We ran vdW-DF-cx on gamma′-Co₄N (magnetic moments reversed on every other (111) plane) and found that its magnetic moment is 0.00 μB per atom. We ran DFT-PBE on ScMnCo (space group Amm2) (remark: doubtful) and found that its magnetic moment is 0.26 μB per atom.